- TlHBr (space group Immm): DFT (r2SCAN) r2SCAN E$_{g}$ w/o SOC 2.79 eV
- Pu2C3-type thorium sesquicarbide: DFT (r2SCAN) (remark: metallic, and in good metals electrons carry most of the heat) κ$_{e}$ (Wiedemann–Franz, 300 K) 5.7 W m-1 K-1, Pugh's ratio B/G 1.74, longitudinal elastic wave velocity (v$_{l}$) 5.02 km s⁻¹, v$_{t}$ 2.86 km s⁻¹, average speed of sound 3.18 km s⁻¹, Debye temp. 378 K, minimum lattice thermal conductivity κ$_{min}$ 0.95 W m-1 K-1
- Ca3Ce2PuP6 (space group C2/m): DFT (r2SCAN) energy offset ΔE to the next same-spin valence band 0.12 eV
- Fe$_{2}$Ca$_{9}$N$_{8}$ (space group No. 12): DFT (r2SCAN) ⟨q$_{Bader}$⟩(Ca) 1.40 e, ⟨q$_{Bader}$⟩(Fe) 0.81 e, ⟨q$_{Bader}$⟩(N) -1.71 e
- CaV2O4 (space group P1): r²SCAN+U C$_{44}$ 41.1 GPa, C$_{55}$ 33.6 GPa, C$_{66}$ 47.7 GPa, C$_{14}$ 24.3 GPa, C$_{15}$ 7.1 GPa, C$_{16}$ -8.4 GPa
- Pt$_{6}$Co$_{5}$W (space group No. 65): DFT (r2SCAN) plasma energy ħω_p 3.70 eV, √⟨v_F²⟩ 3.75 ×10⁵ m/s, ρ·λ 15.4 ×10⁻¹⁶ Ω m², lowest Drude plasma frequency 3.54 eV, largest principal value of ω$_{p}$ 3.81 eV, ρλ product along the best axis 14.7 ×10⁻¹⁶ Ω m²
- CsTlW2O8 (space group P-3m1): DFT (r2SCAN) effective mass of holes in the a–b plane 4.5 mₑ, m$_{h}$* along c 4.4 mₑ
- Ba3Hf2VO9 (space group C2/m): r²SCAN+U net spin moment 0.00 Bohr magnetons per atom
- PdKSb$_{2}$ (space group No. 160): r²SCAN+rVV10 absorptive part ε$_{2}$ of the interband dielectric function averaged from 800 to 2500 nm 12
- PdNiBi$_{2}$O$_{6}$ (space group No. 14): r²SCAN+U shear elastic modulus 59.4 GPa, Young's modulus 151 GPa, ν 0.27, crystal density 9.20 g/cm^3, hydrostatic bulk modulus 110 GPa, elastic anisotropy (universal index) 0.31
- TiCsPo$_{2}$ (space group No. 15): r²SCAN+rVV10 convex hull distance ΔE$_{hull}$ 0.0 meV per atom, energy of cohesion 3.48 eV/atom, crystal density 5.82 g/cm^3, formation energy E$_{f}$ calculated with spin–orbit coupling (SOC) -0.746 eV/atom
- MoNaFr$_{2}$I$_{6}$ (space group No. 225): hybrid DFT (HSE06) calculated direct band gap 2.56 eV